First-principles data

MnRhTe [F-43m, #216] was studied in TM, where its density of states within about 0.2 eV of the Fermi energy equals 0.405 states/eV per atom, its average Fermi velocity equals 5.253 10⁵ m/s, its spin polarization ratio near the Fermi energy equals 86.10 % and its largest single-site spin moment (m_max) equals 3.800 μ_B.

Ca2Rh3Al [R-3m] was studied in PBEsol, where its density of states within about 0.2 eV of the Fermi energy equals 0.513 states/eV per atom, its G_VRH equals 47.88 GPa, its isotropic Young's modulus in the Voigt–Reuss–Hill (VRH) scheme equals 126.5 GPa, its elastic stiffness coefficient c11 equals 199.4 GPa, its elastic stiffness coefficient c12 equals 82.68 GPa and its elastic stiffness coefficient c13 equals 75.47 GPa.

Within PBEsol, L12 TiPt3 [Pm-3m] (+2% uniaxial strain along [111]) is found to have a density of states within about 0.2 eV of the Fermi energy of 0.437 states/eV per atom, an average Fermi velocity of 2.511 10⁵ m/s, a strain energy Es of 6.952 meV per atom and a stress along the uniaxial loading direction (positive for tension) of 7.393 GPa.

Within HSE06, Zr2CO [R-3m, #166] (at 4 GPa) is found to have a density of states within about 0.2 eV of the Fermi energy of 0.232 states/eV per atom and an average Fermi velocity of 7.679 10⁵ m/s.

Within PBEsol, TaRhNi4 [F-43m, #216] (+0.75% biaxial strain in the (001) plane) is found to have a density of states within about 0.2 eV of the Fermi energy of 1.136 states/eV per atom, a strain energy Es of 1.871 meV per atom and a half-trace of the in-plane stress tensor (compression negative) of 3.255 GPa.

Within PBEsol, FeZn [Pm-3m, #221] is found to have a density of states within about 0.2 eV of the Fermi energy of 1.055 states/eV per atom, an average Fermi velocity of 2.886 10⁵ m/s, a spin polarization ratio near the Fermi energy of -49.68 % and a largest single-site spin moment (m_max) of 2.136 μ_B.

Ti3Mo5 [P-4m2, #115] was studied in HISS, where its density of states within about 0.2 eV of the Fermi energy equals 0.874 states/eV per atom.

GaAl2P3 [Immm, #71] was studied in MS0, where its density of states within about 0.2 eV of the Fermi energy equals 0.390 states/eV per atom.